Computed values

* rhombohedral SnZrO3 [R-3]: r²SCAN+rVV10 volume 17.2 Å³ per atom
* monoclinic Zn5SSe2Te2 [Cm]: DFT-r2SCAN lattice constant a 13.56 Å, lattice constant b 4.103 Å, lattice constant c 10.03 Å
* orthorhombic ordered Cd0.25Mg0.75Te [Pmm2]: DFT-r2SCAN mean electron mass 0.18 electron masses
* BaMgAu2Zn, (100) film, about 9 Å thick, with Cd for the outermost Au: DFT-PBEsol calculated band gap 0.00 eV